First-principles data

Calculations on LiInCl2 [Ima2] with r2SCAN+rVV10 yield a quadrupole coupling size (In) of 137 MHz and a highest NQR line (In) of 22.2 MHz.
Calculations on LiTl2CuCl4 [Fddd] with r2SCAN+rVV10 yield a quadrupole coupling size (Cl) of 13.4 MHz and a highest NQR line (Cl) of 6.79 MHz.
Calculations on LaCuAgSn2 [I-4m2] with DFT-r2SCAN yield a quadrupole coupling size (Cu) of 6.72 MHz, a highest NQR line (Cu) of 3.36 MHz, a field gradient Vzz (Ag) of -3.48 ×10²¹ V/m², a field gradient's asymmetry (Ag) of 0.00, a field gradient Vzz (Sn) of 9.86 ×10²¹ V/m² and a field gradient's asymmetry (Sn) of 0.00.
Calculations on Na4OIBr [I4mm] with DFT-r2SCAN yield a quadrupole coupling size (I) of 10.6 MHz, a highest NQR line (I) of 3.19 MHz, a field gradient Vzz (Br) of -0.69 ×10²¹ V/m², a field gradient's asymmetry (Br) of 0.00, a quadrupole coupling size (Br) of 5.15 MHz and a highest NQR line (Br) of 2.58 MHz.
Calculations on Cu(AsF6)2 [P-1] with r2SCAN+U+rVV10 yield a quadrupole coupling size (As) of 30.7 MHz and a highest NQR line (As) of 15.7 MHz.
Calculations on Ni2Cu [I4/mmm] with DFT-r2SCAN yield a quadrupole coupling size (Cu) of 1.60 MHz and a highest NQR line (Cu) of 0.798 MHz.
With r2SCAN+U+rVV10, we obtain for Rb2Cu2MnCl6 [C2/m] a quadrupole coupling size (Cu) of 63.6 MHz, a highest NQR line (Cu) of 31.8 MHz, a field gradient Vzz (Mn) of 1.49 ×10²¹ V/m², a field gradient's asymmetry (Mn) of 0.28, a quadrupole coupling size (Mn) of 11.9 MHz and a highest NQR line (Mn) of 3.50 MHz.
With DFT-r2SCAN, we obtain for SrIrZn2 [Cmcm] a quadrupole coupling size (Zn) of 20.4 MHz and a highest NQR line (Zn) of 6.09 MHz.
With r2SCAN+rVV10, we obtain for KNa2ScBr6 [R3] a quadrupole coupling size (Sc) of 1.20 MHz and a highest NQR line (Sc) of 0.258 MHz.
With r2SCAN+rVV10, we obtain for Cu2HgI3Br [Cm] a quadrupole coupling size (Br) of 138 MHz and a highest NQR line (Br) of 70.8 MHz.
With r2SCAN+rVV10, we obtain for Ac2BiN [P4/nmm] a quadrupole coupling size (N) of 0.712 MHz and a highest NQR line (N) of 0.534 MHz.
With r2SCAN+rVV10, we obtain for LiLuCl4 [P2/c] a quadrupole coupling size (Lu) of 353 MHz and a highest NQR line (Lu) of 73.9 MHz.
With DFT-r2SCAN, we obtain for Ba2SrIrO6 [Fm-3m] a quadrupole coupling size (Sr) of 1.58 MHz, a highest NQR line (Sr) of 0.264 MHz, a field gradient Vzz (O) of 5.81 ×10²¹ V/m², a field gradient's asymmetry (O) of 0.03, a quadrupole coupling size (O) of 3.59 MHz and a highest NQR line (O) of 1.08 MHz.
With r2SCAN+rVV10, we obtain for Cs2RbInP2 [Ibam] a quadrupole coupling size (Rb) of 30.5 MHz, a highest NQR line (Rb) of 15.4 MHz, a field gradient Vzz (In) of -1.15 ×10²¹ V/m², a field gradient's asymmetry (In) of 0.68, a quadrupole coupling size (In) of 21.4 MHz and a highest NQR line (In) of 3.43 MHz.
Calculations on ScRuAl4 [Pmma] with DFT-r2SCAN yield a quadrupole coupling size (Ru) of 24.2 MHz and a highest NQR line (Ru) of 6.82 MHz.
With r2SCAN+U+rVV10, we obtain for CuAl2Cl8 [P21/c] a quadrupole coupling size (Al) of 8.61 MHz and a highest NQR line (Al) of 2.32 MHz.